C3H12AlN (R3m) by CAM-B3LYP => theoretical energy gap 9.89 eV
rhombohedral Al3Hf2Ni (R-3m) by PBEsol => second-order elastic constant C33 270.2 GPa, second-order elastic constant C44 88.08 GPa, ν_VRH 0.229, polycrystalline longitudinal sound velocity 5.507 km/s, vt (polycrystal) 3.264 km/s, Debye temperature ΘD from the average sound velocity 428.1 K
tetragonal Fe2S6Te (P42/mnm) by r2SCAN => unit-cell parameter a 5.696 Å, c 10.87 Å, crystallographic density Dx 4.066 g cm⁻³, mean distance to the closest neighbouring atom 2.278 Å, shortest S–neighbor distance in the first coordination shell 2.222 Å, distance from sulfur to the furthest atom in its first coordination sphere 2.776 Å
rhombohedral Se6Sn5 (R-3m) by rev-vdW-DF2 => formation energy per atom -0.43 eV/atom
orthorhombic FeLa2O4 (Fmmm) by HSE06 => theoretical energy gap 0.00 eV
orthorhombic Co2CuSn2 (Pmma) by r2SCAN => magnetic moment per atom 0.21 μB per atom
orthorhombic ordered Sn0.25Ge0.75Se0.75Te0.25 (Amm2), (100) biaxial strain, ε = +2% by HSE06 => theoretical energy gap 0.41 eV
orthorhombic Fe12GaGe3 (Imm2), ferromagnetic by r2SCAN => magnetic moment per atom 1.78 μB per atom